Formula	Symmetry	Case	Method	Result
CsMnCrF7	C2	temperature: 300	Boltzmann equation in r2SCAN+U	mean phonon Γ/ω (r2SCAN+U, 300 K) 3.5 %; κC/(κP + κC) at T = 300 K (r2SCAN+U phonon BTE) 40.27 %
GeVO4	I41md	-	Boltzmann equation in r2SCAN+U	mean phonon Γ/ω (r2SCAN+U, 300 K) 1.5 %